Calculated properties

NbHfGe (I4/mmm) / r2SCAN / nearest-neighbour spacing d(Nb–Nb) 2.72 Å / shortest Hf–Ge bond length 2.76 Å